First-principles data

HSE06 run on tetragonal Sc3GeN (#127) finished: calculated VBM–CBM gap = 0.00 eV
HSE12s run on monoclinic Zr3Cr2N5 (100) surface (#12), 8.8 Å film finished: calculated VBM–CBM gap = 0.00 eV
HSE06 run on monoclinic ScBiS3 (100) surface (#11), 18.3 Å film finished: calculated VBM–CBM gap = 1.31 eV
HSE12s run on monoclinic Li4SeO5 (#15) finished: calculated VBM–CBM gap = 5.34 eV